Within HSE06 hybrid DFT, Se substituting for I (site 2 of 3) in La6Ge3I5 in P-1 (1 in 10) is found to have a DOS near EF (about ±0.4 eV) of 0.157 states/eV per atom.
the cubic ReAl12 (001) surface in No. 204 (3.7 Å thick) was studied in DFT (PBEsol), where its work function equals 4.18 eV.
Within HSE06 hybrid DFT, a neutral Ag-on-Al antisite in MgAg6Al in P4/mmm (32-atom cell, from the pure elements) (remark: doubtful: it includes the strain energy of another functional's geometry) is found to have a defect formation energy of 0.26 eV.
Within DFT-LDA, Hg_{Cd} in tetragonal K2NaCdF6 in No. 87 (on 1 of 4 sublattice sites) (remark: doubtful: it includes the strain energy of another functional's geometry) is found to have a substitution energy of 1.36 eV.
Within r2SCAN meta-GGA, orthorhombic Sc4Nb4Bi3As in No. 38 is found to have a formation energy per atom of -0.53 eV atom⁻¹.
Within HSE06 hybrid DFT, Ag_{Sn} in A15 Nb3Sn (on 1 of 8 sublattice sites) is found to have a DOS near EF (about ±0.4 eV) of 0.902 states/eV per atom.
monoclinic OsInO4 in No. 14 was studied in MACE-MPA-0 (machine-learned potential), where its elastic-constant Debye temperature TD equals 407.6 K.
Al_{P}⁰ (site 1 of 5) in monoclinic In4Al2NP5 in No. 6 (24-atom supercell, elemental reference states) was studied in DFT-LDA (remark: doubtful: it includes the strain energy of another functional's geometry), where its defect formation energy equals 3.16 eV.
hexagonal Zn4Al3 in No. 176 was studied in HLE17, where its DOS near EF (about ±0.4 eV) equals 0.339 states/eV per atom.
Within DFT (PBEsol), V_{Ag}⁰ in orthorhombic Ti3AgCu4 in No. 25 (32-atom supercell, elemental reference states) is found to have a defect formation energy of 1.19 eV.
Within DFT (PBEsol), Ca2Cu3NiAs4 in P-4m2 is found to have a DOS near EF (about ±0.4 eV) of 0.384 states/eV per atom.
Within r2SCAN meta-GGA, the rhombohedral BaMgPdAl (11-20) surface in No. 160 (8.9 Å thick) is found to have a γ_surf of 0.76 J/m^2.